Simulation summary

compound, symmetry, system, method, remark, result
rhombohedral AgCd2Ga, R3m, -, r²SCAN+SOC, -, computed bandgap 0.0 eV
monoclinic Cu2InScO4, C2/m, -, r²SCAN, -, volume 13 Å3/atom
tetragonal MgRh2NiC, P4/mmm, -, OFR2, -, computed bandgap 0.0 eV
orthorhombic Sc2C (discandium carbide), Pnnm, -, HSE06, doubtful: it includes the strain energy of another functional's geometry, formation energy from the elements -0.5 eV per atom
cubic CsPN2, Fd-3m, -, HSE06, -, formation energy from the elements -0.4 eV per atom
MgRhZn, Imma, -, MACE-MPA-0 (machine-learned potential), -, compression modulus 96 GPa
tetragonal MoRu3Si2, P4/mmm, -, TPSS, -, formation energy from the elements -0.5 eV per atom
tetragonal MgCdZn2S4, P-42m, -, LDA, -, lowest optical phonon frequency at Γ (imaginary shown as negative) 65.67 cm^-1
tetragonal HfNbAg, P4/nmm, -, PBEsol, -, basal-plane ρλ 7.633 10⁻¹⁶ Ω m²; c-axis resistivity–mean free path product 17.85 10⁻¹⁶ Ω m²; Hill-averaged Poisson ratio 0.328; longitudinal wave speed cL in a polycrystal 4.394 km/s; shear sound speed (polycrystalline) 2.225 km/s; θD^el 281.6 K
trigonal La2N, P-3m1, -, WC, -, formation energy from the elements -0.9 eV per atom
MgCd2ZnSe4, R3m, -, rMGGAC, -, electron effective mass 0.18 m0
orthorhombic MgAlAsO, Pca21, -, r²SCAN, -, ρ 3.551 g/cm³; mean nearest-neighbor separation 2.039 Å; lattice parameter a 6.262 Å; b 7.087 Å; lattice parameter c 5.993 Å; mean nearest-neighbour distance of Al 1.826 Å
cubic Ar (argon), Pm-3n, -, LDA, -, volume 32 Å3/atom
tetragonal ScZrIn, I4mm, -, HSE12, -, density of states within about 0.2 eV of the Fermi energy 0.437 states/eV per atom; mean magnitude of the group velocity on the Fermi surface 5.139 10⁵ m/s
tetragonal AgCuPS4, I-4, -1.5% equibiaxial strain in (001), r²SCAN, -, volume 21 Å3/atom
Hf2Ti2O, P-3m1, -, PBEsol, -, density of states within about 0.2 eV of the Fermi energy 0.841 states/eV per atom
triclinic AlSeH, P1, with the lattice vectors of GaSeH, evGW0@r²SCAN, -, computed Eg (direct) 4.141 eV
tetragonal Co4Ni2Al3In3, I4/mmm, -, HISS, -, magnetic moment per atom 0.6 μB per atom
hexagonal TiS (titanium monosulfide), P-6m2, sheared by +2.25% between the [1-100] and [0001] axes, GFN1-xTB (tight binding), -, density of states within about 0.2 eV of the Fermi energy 2.178 states/eV per atom; mean magnitude of the group velocity on the Fermi surface 0.588 10⁵ m/s; energy relative to the unstrained structure 1.266 meV per atom; shear stress τ 1.058 GPa
tetragonal Cu3BiS4, I-42m, -, HISS, -, computed bandgap 0.0 eV
Na2ThAs2, P-3m1, +2.4% biaxial strain in the (11-20) plane, PBEsol, -, "energy relative to the unstrained structure 7.592 meV per atom; average in-plane normal stress (+ tensile, − compressive) 1.880 GPa"
tetragonal Zr2Co, I4/mcm, -, HISS+SOC, -, density of states within about 0.2 eV of the Fermi energy 0.715 states/eV per atom
monoclinic CsMgAuSe2, P2/c, -, SevenNet-l3i5 (machine-learned potential), -, volume 32 Å3/atom
hexagonal Mn3Ge, -, +0.8% equibiaxial strain in (0001), PET-OMat-S (machine-learned potential), without LO-TO splitting, highest-frequency Γ mode without LO–TO splitting 290 cm^-1
Ta2VCN2, Pm, -, HSE03+SOC, -, density of states within about 0.2 eV of the Fermi energy 0.217 states/eV per atom
orthorhombic K2NaIBr2, Immm, -, PBEsol, -, formation energy from the elements -1.7 eV per atom
tetragonal PtAgCu, I4mm, -, EAM (force field), doubtful: it relaxed to a cell whose proportions differ from the given one's by over 8%, Hill-averaged shear modulus GH 51.59 GPa; aggregate Young's modulus Y (VRH) 139.0 GPa; elastic tensor component C11 256.5 GPa; elastic tensor component C12 94.45 GPa; elastic tensor component C13 125.2 GPa; elastic tensor component C33 174.7 GPa
tetragonal NiAu4Cu, P4/mmm, -, EAM (force field), without LO-TO splitting, highest-frequency Γ mode without LO–TO splitting 193 cm^-1
tetragonal CsAlO2 (cesium aluminate), I-42d, with the lattice vectors of RbAlO2, M06-SX, -, computed Eg (direct) 7.509 eV
monoclinic Ag4SiGeS6, Cm, -, PET-MAD-S 1.6 (machine-learned potential), -, compression modulus 53 GPa
orthorhombic TiV2Ga3, Cmmm, "ε_[010] = +2.4%, uniaxial", HSE06, without LO-TO splitting, highest-frequency Γ mode without LO–TO splitting 325 cm^-1
tetragonal Mo2RuIr5Al4, I4/mmm, -, HSE06, -, formation energy from the elements -0.8 eV per atom